Computed values

Crystal	Space group	Theory	Result
CsBSe3	P21/c	perturbation theory for the dielectric response (r2SCAN)	electronic permittivity behind the polarons 4.56
SrZnO2	Pnma	r2SCAN	electronic permittivity behind the polarons 3.88; static permittivity behind the polarons 13.0
SrLa2Se4	I-42d	perturbation theory for the dielectric response (r2SCAN)	electronic permittivity behind the polarons 7.43
orthorhombic BaBS3	Pnnm, no. 58	perturbation theory for the dielectric response (r2SCAN)	electronic permittivity behind the polarons 3.96